Q: What does DFT (r2SCAN) give for CoNi3GeSi3 (Pm)?
A: The mean distance from the Ni site to its 10 nearest neighbours is 2.495 Å.

Task: estimate the DFT-PBEsol result for CoNi2PdGe4 (Pm).
Answer: mean distance from the Ni site to its 10 nearest neighbours 2.587 Å